Crystal & Symmetry & Case & Method & Remark & Result \\
\hline
Sn$_{2}$PtS$_{5}$Se & P3m1 & - & HSE06 & - & theoretical energy gap 1.39 eV \\
FeV$_{2}$S$_{6}$ & C2/m & - & rVV10 & - & mean atomic volume 17.5 A^3/atom \\
CeSnO$_{4}$ & P4/mmm & -3% biaxial strain in the (001) plane & r2SCAN+D3(BJ)-ATM & - & mean atomic volume 11.6 A^3/atom \\
NaLaS2 & R-3m & - & HSE06 & without LO-TO splitting & highest optical phonon frequency at Γ 248 cm^-1 \\
WIn2AsO8 & Cmmm & - & HSE06 & without LO-TO splitting & highest optical phonon frequency at Γ 850 cm^-1 \\
PbSnTe$_{2}$ & R3m & -1.2% uniaxial strain along [1-100] & r2SCAN & - & mean atomic volume 35.2 A^3/atom \\
Li$_{2}$AcBSe$_{3}$S & Cm & - & PBEsol & without LO-TO splitting & highest optical phonon frequency at Γ 635 cm^-1 \\
Ba2Nb2O7 & C2/m & at 8 GPa & r2SCAN & - & mean atomic volume 15.1 A^3/atom \\
Sn$_{2}$Pb$_{5}$Si & P3m1 & - & PBEsol & - & mean atomic volume 36.5 A^3/atom \\
TiCu2 & P6/mmm & - & PBEsol & - & C$_{13}$ 82.87 GPa; C$_{33}$ 257.3 GPa; C$_{44}$ 43.55 GPa; direction-averaged Drude plasma frequency 5.142 eV; unscreened plasma energy in the basal plane 4.562 eV; ω$_{p}$ ∥ c 6.140 eV \\
Sc$_{3}$RuAg$_{2}$ & P4/mmm & -1% uniaxial strain along [001] & HSEsol & - & lowest zone-centre optic mode frequency (negative when imaginary) 80.46 cm^-1 \\
Ga$_{2}$AlP$_{2}$Sb & I-4m2 & - & mBJ & - & effective mass of electrons 0.19 m_0 \\